DFT results

1. Cd4BeTe5 (No. 44): PBEsol (remark: doubtful) mean electronic dielectric constant ε_∞ 8.688, average κ_L at 300 K 3.758 W/m·K, directionally averaged lattice thermal conductivity at 300 K without isotope scattering 3.809 W/m·K, n_∞ (orientational average) 2.947
2. RbKTl2BrCl3 (No. 6): PBEsol mean electronic dielectric constant ε_∞ 3.312, n_∞ (orientational average) 1.820
3. Rb2LiAlF6 (No. 225): LDA mean electronic dielectric constant ε_∞ 2.214, n_∞ (orientational average) 1.488, birefringence Δn (n_e − n_o) 0.000
4. Au2GeSiS4 (No. 42), cell parameters taken from Ag2GeSiS4: PBEsol (remark: doubtful) mean electronic dielectric constant ε_∞ 11.30, n_∞ (orientational average) 3.361
5. Al2Ga3N3O3 (No. 25): r²SCAN mean electronic dielectric constant ε_∞ 3.880, n_∞ (orientational average) 1.970
6. Cs2Au2Te5Se (No. 5): r²SCAN (remark: doubtful) mean electronic dielectric constant ε_∞ 8.557, n_∞ (orientational average) 2.925
7. SrP2O6 (P-31m): LDA mean electronic dielectric constant ε_∞ 3.162, n_∞ (orientational average) 1.778, birefringence Δn (n_e − n_o) -0.048; vs lab value: SrP2O6 (amorphous): refractive index 1.5591 (at 546.06 nm, melt-quenched glass)
8. CaMgS2 (No. 63): PBEsol mean electronic dielectric constant ε_∞ 4.981, n_∞ (orientational average) 2.232